Computed values

* ordered Mg₀.₅Zn₀.₅Se (space group No. 166): PBE conduction-band effective mass 0.22 mₑ
* HGaO₂ (space group No. 58), on the lattice of HAlO2: PBE conduction-band effective mass 0.34 mₑ
* ZnGeN2 (space group R-3m), -2.4% biaxial strain in the (0001) plane: PBEsol conduction-band effective mass 0.36 mₑ
* zinc-blende boron monophosphide, +1.6% uniaxial strain along [001]: LDA conduction-band effective mass 0.31 mₑ; vs experiment: unstrained BP (zincblende, F-43m): electron mass = 0.67 m_e (300 K)